DFT results

DFT (PBEsol) gives randomly placed Rh atoms on Co sites in CoSi2 in Fm-3m (12.1 per 100 lattice sites, or 36% of the Co sites) a root mean square deviation (RMSD) of atomic positions from the lattice sites of 0.15 angstrom and a maximum principal strain of any cell against the equal-volume ideal crystal, uncertainty up to 2 percentage points of 2.4 %.
DFT (PBEsol) predicts that a random distribution of Ru on the Ni sublattice of NiSi in Pnma (Ni-site fraction 24%, overall site fraction 12.0/100) (remark: a cell changed shape, which a film might not allow) has a root mean square deviation (RMSD) of atomic positions from the lattice sites of 0.11 angstrom and a maximum principal strain of any cell against the equal-volume ideal crystal, uncertainty up to 2 percentage points of 7.9 %.